Computed values

HSE06@PBE gives the (110) surface plane of chalcopyrite SnMgAs2 (6.5 Å thick film) a calculated smallest direct gap of 1.148 eV.
PBEsol gives the (010) surface plane of silicon(IV) oxide (Pna21) (14.1 Å thick film) an ionization energy of 8.0 eV. In the lab, SiO2 (amorphous) shows an ionisation energy of 9.4 eV.
PET-OMAD-S (machine-learned potential) gives the (110) surface of B2 KCl (Pm-3m) (15.9 Å film) a surface energy of 0.2 J/m². Experimentally, KCl (Fm-3m) has a surface energy of 0.11 J/m² (298 K).
PBE0@PBE gives the (100) surface plane of ordered Mg0.2Zn0.8S (I-4) (8.6 Å thick film) an electron affinity of 3.6 eV.